DFT results

With r2SCAN, we obtain for an extra Ru atom in organosilicate glass (SiCOH) with CH2 as a quarter of its bridges (for q = +3, averaged over cells with only the lowest-energy site of each counted) (remark: this method missed its lab check; the glass is a bond-switching model; an electronic state is unsure) a distance from Ru to its nearest neighbor of 1.99 Å.
Calculations on Cu-site Ru impurity at the edge dislocation (b = 1/2⟨110⟩) in Cu in Fm-3m (1/2⟨110⟩(111) slip system, dislocation line along ⟨112⟩, one defect every 8.7 Å along the dislocation) with PBEsol yield a d_NN(Ru) at the dislocation core of 2.48 Å, a Löwdin atomic charge of Ru at the dislocation core of -0.48 e, a distance from the dislocation core center to the most stable site of 4.3 Å and an excess Voronoi cell volume at its preferred segregation site in the solute-free core of 5.9 %.
With r2SCAN, we obtain for one Ru atom inserted into a silicon-rich a-SiN:H network containing 13% hydrogen (for q = +4, averaged over cells with only the lowest-energy site of each counted) (remark: this method missed its lab check; the glass is a bond-switching model) a distance from Ru to its nearest neighbor of 1.65 Å.
Calculations on an additional ruthenium atom in the amorphous Ta2O5 matrix (for q = 0, averaged over cells with only the lowest-energy site of each counted) with r2SCAN (remark: this method missed its lab check; a learned potential made the glass) yield a distance from Ru to its nearest neighbor of 2.03 Å.
With PBEsol, we obtain for substitutional Ru on the Ta site at the 1/2⟨111⟩ screw dislocation in Ta in Im-3m (1/2⟨111⟩ dislocation, line along ⟨111⟩, one defect every 8.5 Å along the dislocation) a Ru nearest-neighbour distance in bulk of 2.78 Å and a Löwdin partial charge of Ru in bulk material of 0.18 e.
With r2SCAN, we obtain for an additional ruthenium atom in the amorphous La2Si2O7 matrix (for q = +3, averaged over cells with only the lowest-energy site of each counted) (remark: this method missed its lab check; a learned potential made the glass) a distance from Ru to its nearest neighbor of 1.95 Å.
With r2SCAN, we obtain for interstitial Ru in a-SiN:H with 20 at.% H (for q = 0, averaged over cells with only the lowest-energy site of each counted) (remark: this method missed its lab check; the glass is a bond-switching model) a distance from Ru to its nearest neighbor of 1.61 Å.
Calculations on an extra Ru atom in porous OSG (SiCOH) with CH3:Si = 2:3 (for q = -1, averaged over cells with only the lowest-energy site of each counted) with r2SCAN (remark: this method missed its lab check; the glass is a bond-switching model) yield a distance from Ru to its nearest neighbor of 1.57 Å.
With r2SCAN, we obtain for an extra Ru atom in amorphous Zr2Al2O7 (charge -1, mean over cells' lowest sites) (remark: this method missed its lab check; a learned potential made the glass) a distance from Ru to its nearest neighbor of 2.10 Å.